DFT results

* hydroxylated monoclinic HfO2(-111), with 2.3 terminal OH and 2.3 bridging OH per nm², surface Hf atom (bonded to 7 O, and to Cl of the adsorbate; 1.8 Å below the adsorbate-free surface's top heavy atom) beside intact adsorbed ZrCl4, coverage 0.76 per nm²: r2SCAN+rVV10 (remark: at best metastable, as a reacted form is lower; a bond of the surface opens) shortest bond length Hf-O 2.03 Å, longest bond length Hf-O 2.44 Å, bond length Hf-Cl (to the adsorbate) 3.12 Å